Computed values

When B20 PtAl (+3.6% [111] uniaxial strain) is calculated with MACE-MPA-0 (machine-learned potential) (remark: without LO-TO splitting), the highest zone-center phonon frequency is 299 cm-1. When SrAg5 (space group F-43m, no. 216) (external pressure of 1.5 GPa) is calculated with PET-OMat-S (machine-learned potential) (remark: without LO-TO splitting), the highest zone-center phonon frequency is 214 cm-1. When TaAgGa (space group P4/nmm, no. 129) is calculated with PET-MAD-S 1.6 (machine-learned potential) (remark: without LO-TO splitting), the highest zone-center phonon frequency is 180 cm-1. We ran PBEsol on KTlIn2Cl4 (space group P2/m, no. 10) (remark: without LO-TO splitting) and found that its highest zone-center phonon frequency is 152 cm-1. When TiTaNb2 (space group Pmmm, no. 47) is calculated with SevenNet-l3i5 (machine-learned potential) (remark: without LO-TO splitting), the highest zone-center phonon frequency is 201 cm-1. When Hf3TaO (space group Pm-3m) is calculated with SOGGA (remark: without LO-TO splitting), the highest zone-center phonon frequency is 510 cm-1. We ran PET-MAD-S 1.6 (machine-learned potential) on CsRbSr2As2 (space group P4mm, no. 99) (remark: without LO-TO splitting) and found that its highest zone-center phonon frequency is 157 cm-1. We ran PBEsol on MgYNi2Ga2 (space group P-3m1, no. 164) (remark: without LO-TO splitting) and found that its highest zone-center phonon frequency is 289 cm-1. We ran PBEsol on NbAgCo4 (space group F-43m, no. 216) (at the lattice parameters of NbAgCu4) (remark: without LO-TO splitting) and found that its highest zone-center phonon frequency is 332 cm-1. We ran PBEsol on SrBi2HfO6 (space group R3, no. 146) (external pressure of 3 GPa) (remark: without LO-TO splitting) and found that its highest zone-center phonon frequency is 629 cm-1. We ran PET-OMat-S (machine-learned potential) on CdCo3Al2 (space group P4/mmm, no. 123) (remark: without LO-TO splitting) and found that its highest zone-center phonon frequency is 371 cm-1. We ran rVV10 on Zr3TiS8 (space group R-3m) (remark: without LO-TO splitting) and found that its highest zone-center phonon frequency is 322 cm-1. When BaCaAg2Sn2 (space group Imm2, no. 44) ((100) in-plane biaxial strain of -2.25%) is calculated with r²SCAN (remark: without LO-TO splitting), the highest zone-center phonon frequency is 160 cm-1. We ran r²SCAN on B19 WIr (ε_biax = +1.6% in the (001) plane, all other strains zero) (remark: without LO-TO splitting) and found that its highest zone-center phonon frequency is 175 cm-1. When NaGaAs (space group C2/m, no. 12) is calculated with BLYP+D3(BJ) (remark: without LO-TO splitting), the highest zone-center phonon frequency is 279 cm-1. When NbAuAl2 (space group P4/mmm, no. 123) is calculated with PBEsol (remark: without LO-TO splitting), the highest zone-center phonon frequency is 291 cm-1. When Pb3SeO4I2 (space group Amm2, no. 38) is calculated with PBEsol (remark: without LO-TO splitting), the highest zone-center phonon frequency is 568 cm-1. We ran BEEF-vdW on Ca2PbSb2 (space group Immm) (remark: without LO-TO splitting) and found that its highest zone-center phonon frequency is 173 cm-1. We ran PBEsol on Sc2NiAs (space group Amm2, no. 38) ((001) in-plane biaxial strain of -3%) (remark: without LO-TO splitting) and found that its highest zone-center phonon frequency is 295 cm-1. When BaZnOSe (space group P63mc) is calculated with r2SCAN+D3(BJ) (remark: without LO-TO splitting), the highest zone-center phonon frequency is 599 cm-1. We ran r²SCAN on TiIrRuSn (space group I-4m2, no. 119) (remark: without LO-TO splitting) and found that its highest zone-center phonon frequency is 246 cm-1. When SrYScTe4 (space group P2/m) (+2.4% biaxial strain in the (001) plane) is calculated with r²SCAN (remark: without LO-TO splitting), the highest zone-center phonon frequency is 212 cm-1. We ran PBEsol on SrPtZn (space group P4/nmm) (remark: without LO-TO splitting) and found that its highest zone-center phonon frequency is 175 cm-1. When MgTiCuZn (space group F-43m, no. 216) ((110) in-plane biaxial strain of +3%) is calculated with r²SCAN (remark: without LO-TO splitting), the highest zone-center phonon frequency is 292 cm-1. When SnSi3 (space group P-6m2, no. 187) (+0.5% [0001] uniaxial strain) is calculated with r²SCAN (remark: without LO-TO splitting), the highest zone-center phonon frequency is 463 cm-1. When Nb2Al (space group I4/mmm, no. 139) is calculated with PBEsol+SOC (remark: without LO-TO splitting), the highest zone-center phonon frequency is 310 cm-1. We ran PBEsol on Si2SnGe (space group Cc) (-1% uniaxial strain along [001]) (remark: without LO-TO splitting) and found that its highest zone-center phonon frequency is 486 cm-1. We ran r²SCAN on LaP2O4I (space group P4/mmm) (remark: doubtful; without LO-TO splitting) and found that its highest zone-center phonon frequency is 500 cm-1. When PtBiTe (space group Pmn21, no. 31) (+2.4% [001] uniaxial strain) is calculated with HSE06 (remark: without LO-TO splitting), the highest zone-center phonon frequency is 157 cm-1. We ran SevenNet-0+D3(BJ) (machine-learned potential) on BaMgB2O5 (space group C2, no. 5) ((100) in-plane biaxial strain of -1%) (remark: without LO-TO splitting) and found that its highest zone-center phonon frequency is 1326 cm-1. We ran PBEsol on Ga2Al3As5 (space group Cm) (at 4 GPa) (remark: without LO-TO splitting) and found that its highest zone-center phonon frequency is 384 cm-1. When TaAu (space group P4/nmm, no. 129) (at the lattice parameters of TaPt) is calculated with r²SCAN (remark: without LO-TO splitting), the highest zone-center phonon frequency is 160 cm-1.